DFT results

crystal	case	method	nearest surface Ru distance from adsorbate C [Å]	adsorbate C–O bond length [Å]
CO/Ru(0001) with 9.8 CO nm⁻² preadsorbed	periodic surface cell of 1.02 square nanometres	rev-vdW-DF2	2.11	1.18